## C16H14Br2N2O2 (P21/c, No. 14)
r²SCAN+rVV10 results
ΔE(VB1–VB2): 0.00 eV

## C6H13FO5 (P21, No. 4)
r²SCAN+rVV10 results
ΔE(VB1–VB2): 0.00 eV

## PbSe2 (C2/m, No. 12)
r²SCAN+rVV10 results
ΔE(VB1–VB2): 0.01 eV

## RbAc(SO4)2 (P-1, No. 2)
r²SCAN results
ΔE(VB1–VB2): 0.03 eV

## RbLaGe2Cl8 (P-1, No. 2)
r²SCAN+rVV10 results
ΔE(VB1–VB2): 0.01 eV

## InVO4 (Pnc2)
r²SCAN results
ΔE(VB1–VB2): 0.05 eV

## Bi3ScMo2O12 (C2/c)
r²SCAN results
ΔE(VB1–VB2): 0.00 eV

## Cs4CuAuAs2 (C2/m, No. 12)
r²SCAN+rVV10 results
ΔE(VB1–VB2): 0.65 eV

## K2Si4O9 (P-1, No. 2)
r²SCAN results
ΔE(VB1–VB2): 0.01 eV

## Nb3SBr3Cl4 (P3m1, No. 156)
r²SCAN+rVV10 results
ΔE(VB1–VB2): 0.00 eV

## CaSb2O4 (P42/mbc, No. 135)
r²SCAN results
ΔE(VB1–VB2): 0.00 eV

## C20H13ClO2S (P-1, No. 2)
r²SCAN+rVV10 results
ΔE(VB1–VB2): 0.13 eV

## Ca7RuN6 (Pbcn, No. 60)
r²SCAN results
ΔE(VB1–VB2): 0.00 eV

## K2Al2As2O7 (P-3m1, No. 164)
r²SCAN results
ΔE(VB1–VB2): 0.00 eV

## NaZnZr2F11 (C2/m, No. 12)
r²SCAN results
ΔE(VB1–VB2): 0.13 eV

## BaTiO3 (C2/c, No. 15)
r²SCAN results
ΔE(VB1–VB2): 0.10 eV

## KAc2Cl7 (R-3m, No. 166)
r²SCAN+rVV10 results
ΔE(VB1–VB2): 0.00 eV

## InIrS (Pmn21, No. 31)
r²SCAN results
ΔE(VB1–VB2): 0.00 eV

## CdZnF4 (I41/a)
r²SCAN results
ΔE(VB1–VB2): 0.00 eV

## YBi2O4Br (P4/mmm, No. 123)
r²SCAN results
ΔE(VB1–VB2): 0.70 eV

## Rb3HIBr (C2/m, No. 12)
r²SCAN+rVV10 results
ΔE(VB1–VB2): 0.13 eV

## C6H8N10S2Zn (P-1, No. 2)
r²SCAN+rVV10 results
ΔE(VB1–VB2): 0.00 eV

## CsNa2LaCl6 (R3, No. 146)
r²SCAN+rVV10 results
ΔE(VB1–VB2): 0.00 eV

## DyHCl2 (P63/mmc, No. 194)
r²SCAN+rVV10 results
ΔE(VB1–VB2): 0.25 eV

## Rb2MgCdBi2 (P-4m2)
r²SCAN+rVV10 results
ΔE(VB1–VB2): 0.00 eV

## rock salt CaPo
r²SCAN+rVV10 results
ΔE(VB1–VB2): 0.00 eV

## Tl2Ca2US6 (C2/m, No. 12)
r²SCAN+rVV10 results
ΔE(VB1–VB2): 0.12 eV

## Hg2SnF6 (P-1, No. 2)
r²SCAN+rVV10 results
ΔE(VB1–VB2): 1.81 eV

## C16H12Cl4N2O2 (C2/c, No. 15)
r²SCAN+rVV10 results
ΔE(VB1–VB2): 0.00 eV

## ordered Sr0.5Ca0.5S (P4/nmm, No. 129)
r²SCAN+rVV10 results
ΔE(VB1–VB2): 0.00 eV

## NdEr3S6 (P21/m, No. 11)
r²SCAN results
ΔE(VB1–VB2): 0.33 eV

## Tl3La(BO3)4 (R32, No. 155)
r²SCAN results
ΔE(VB1–VB2): 0.10 eV